Simulation summary

α-cristobalite SiO2(101) with 4.9 single silanols per nm², reaction O-Ta(NMe2)4* + H2O2 → O-Ta(NMe2)3(OOH)* + HNMe2 (co-reactant's ligand exchange; following O-H* + Ta(NMe2)5 → O-Ta(NMe2)4* + HNMe2; the grafted Ta is bonded to one O of the surface), 1.63 nm² cell
functional: HSE06-D3(BJ)//r2SCAN+rVV10 with a ωB97M-V cluster correction
remark: r2SCAN+rVV10 missed its lab check on barriers; a lower path may exist
activation energy Ea measured from the adsorbed state: 0.43 eV
relative energy of the TS (separated reactants = 0): -0.29 eV
back-reaction barrier from the surface-bound products: 1.44 eV
largest energy rise from any state to any later state along the reaction coordinate, including product desorption: 1.27 eV